{"compound": "gaseous Mo(NtBu)F2⁺", "system": "cation of: (tert-butylimido)difluoromolybdenum", "method": "ωB97M-V//ωB97X-D3(BJ)", "ground-state spin multiplicity (2S + 1)": 2}